Calculated properties

Task: estimate the r2SCAN, from the Fermi surface result for KW4O8 (space group I4/m, no. 87).
Answer: mean plasma frequency 1.70 eV

Task: estimate the r2SCAN, averaged at 300 K result for B1 BaTe.
Answer: mean hole mass 0.66 mₑ

Task: estimate the r2SCAN+rVV10 result for Sr2SnSe3S (space group Ama2, no. 40).
Answer: density 4.57 g/cm³, energy above competing phases -2 meV/atom and cohesive energy 4.23 eV/atom

Task: estimate the r2SCAN result for MgPd2Al (space group Fm-3m) (wavelength: 850, thickness: 10).
Answer: yellowness b* 30, chroma C* 31, share of sunlight that a flat surface absorbs 23 %, transmittance of daylight through a film 10 nm thick 60 %, width of the hyperbolic range of photon energy 0.00 eV and contrast of the reflectance between polarisations at 850 nm 0 points

Q: What does r2SCAN+D4 give for AgI (space group P-3m1)?
A: The density-of-states mass of the electrons is 0.27 mₑ, the electrons' least distance to the next band, among the states near their edge is 1.87 eV, the electron mass in the lightest direction is 0.21 mₑ, the electron mass in the heaviest direction is 0.31 mₑ, the electrons' distance to the next band at their edge is 1.94 eV and the density-of-states mass of the holes is 3.89 mₑ.
In experiments on AgI (phase not stated), the electron mass is 0.53 m_e (weighted average over directions).

Q: What does r2SCAN give for Na8Sb2S9 (space group P-3m1, no. 164)?
A: The volume is 29.5 Å³ per atom.

Task: estimate the RPBE result for TaBe2B2 (space group I4/mmm, no. 139) (compare: mixture).
Answer: volume in RPBE 8.81 Å³ per atom and formation energy in RPBE -0.396 eV per atom

Task: estimate the r2SCAN result for Sr3MoO6 (space group R-3).
Answer: magnetic moment 0.00 μB per atom

Task: estimate the r2SCAN+rVV10 result for NbOSBr (space group C2/m).
Answer: density 4.31 g/cm³ and cohesive energy 5.18 eV/atom

Task: estimate the r2SCAN result for RhPdP (space group P-62m) (no spin).
Answer: density 9.75 g/cm³, cohesive energy 4.97 eV/atom and states at Fermi level 0.223 per eV per atom

Q: What does r2SCAN+rVV10 give for Cs2SrCdBr6 (space group P21/c, no. 14)?
A: The magnetic moment is 0.00 μB per atom.

Task: estimate the r2SCAN, of the electrons alone result for K2NaInP2 (space group Ibam, no. 72).
Answer: refractive index 2.421